First-principles data

Formula  Space group  System  Theory  Remark  Result
rhombohedral LAO  R3̄c, rhombohedral  H–H complex (Hᵢ–Hᵢ)  r²SCAN  -  binding energy of the complex ((Hᵢ-Hᵢ)[2-] from Hᵢ[-] + Hᵢ[-], isolated defects minus complex) -0.46 eV
theta-aluminum oxide  C2/m, monoclinic  Si–vacancy complex (Si_{Al}–V_{O})  HSE  some electrons of Si_Al–v_O(-4) may be the host's own; Si_Al–v_O(-4) may not be converged  binding energy of the complex (n-type limit, EF = Ec, isolated defects minus complex) 1.47 eV
monoclinic zirconium dioxide  -  N–Si complex (N_{O}–Si_{Zr})  HSE  some electrons of Si_Zr(-2) may be the host's own  binding energy of the complex (n-type limit, EF = Ec, isolated defects minus complex) -0.51 eV
germanium  -  Ga–Ga complex (Ga_{Ge}–Ga_{Ge})  HSE  -  binding energy of the complex (p-type limit, EF = Ev, isolated defects minus complex) -0.27 eV; binding energy of the complex (neutral defects, isolated defects minus complex) -0.27 eV